| compound | system | method | remark | bulk-to-segregation-site energy difference for the solute, substitutional in bulk Al3Sc as reference (negative = exothermic segregation) [eV] |
|---|---|---|---|---|
| Si substituting for Al at the Σ3 (112)[1-10] symmetric tilt grain boundary in L12 Al3Sc | substituting for Al 0.9 Å from the boundary plane, one solute atom per 1.64 nm² | r2SCAN | not checked against measurements | -0.30 |